DFT results

Formula & System & Functional & Remark & Result \\
\hline
hydroxylated rutile SnO2(110), with 4.7 terminal OH and 4.7 bridging OH per nm² & ordered monolayer of the aminosilane C10H17NSi (O-H* + R-SiMe2(NMe2) → O-SiMe2R* + HNMe2, R = phenyl), 3.11 molecules per nm², 2 per cell & r2SCAN+rVV10 on rev-vdW-DF2 geometries & this kind of calculation missed its lab check; sensitive to the slab's thickness; such changes were mostly too negative & ΔWF upon coating (vacuum-level offset, band bending not included) -0.32 eV \\
bare (111)-oriented silver surface & ordered monolayer of the carboxylic acid C7H5F9O2 (R-COOH → RCOO* + ½ H2, R = 1H,1H,2H,2H-perfluorohexyl), 3.47 molecules per nm², 1 per cell & BEEF-vdW on rev-vdW-DF2 geometries & this kind of calculation missed its lab check; such changes were mostly too negative & work function change upon coating 1.62 eV \\
bare Rh(111) & ordered monolayer of the alcohol C12H26O (R-OH → RO* + ½ H2, R = dodecyl), 4.6 molecules per nm², 2 per cell & BEEF-vdW on rev-vdW-DF2 geometries & this kind of calculation missed its lab check; such changes were mostly too negative & work function change upon coating -1.64 eV \\
bare (111)-oriented platinum surface & ordered monolayer of the carboxylic acid C13H10O2 (R-COOH → RCOO* + ½ H2, R = biphenyl-4-yl), 5 molecules per nm², 2 per cell & r2SCAN+rVV10 on rev-vdW-DF2 geometries & this kind of calculation missed its lab check; such changes were mostly too negative & work function change upon coating -2.43 eV \\
bare α-Al2O3(0001) & ordered monolayer of the phosphonic acid C11H26NO3P (R-PO(OH)2 → RPO3H* + H*, R = 11-aminoundecyl, H* on a surface anion), 3.41 molecules per nm², 2 per cell & optB88-vdW on rev-vdW-DF2 geometries & this kind of calculation missed its lab check; such changes were mostly too negative; protons moved, so the layer isn't quite the equation's product; includes a rearrangement of the surface & ΔWF upon coating (vacuum-level offset, band bending not included) -0.51 eV \\
bare rutile TiO2(110) & ordered monolayer of the carboxylic acid C11H5F17O2 (R-COOH → RCOO* + H*, R = 1H,1H,2H,2H-perfluorodecyl, H* on a surface anion), 3.49 molecules per nm², 2 per cell & rev-vdW-DF2 & this kind of calculation missed its lab check; sensitive to the slab's thickness; such changes were mostly too negative; protons moved, so the layer isn't quite the equation's product & ΔWF upon coating (vacuum-level offset, band bending not included) 0.21 eV \\